Compound & Symmetry & Method & Result \\
\hline
Ag2AsSe4Y & P2/m & DFT-r2SCAN & bulk modulus of elasticity 64.4 GPa \\
AlAuCu & Ama2 & DFT-r2SCAN & spectral reflectance R(λ) at 450 nm 53 %; spectral reflectance R(λ) at 550 nm 55 %; spectral reflectance R(λ) at 633 nm 65 %; spectral reflectance R(λ) at 650 nm 65 % \\